Crystal	Symmetry	Method	Maximum local magnetic moment [μB]	Js [T]	Ferromagnetic stabilization energy relative to the lowest competing magnetic order [meV per magnetic atom]
BiMn2O6	P-31m	r2SCAN+U	2.56	0.00	-11
GaFe3K4O8	Cc	PBE0	3.75	0.00	-147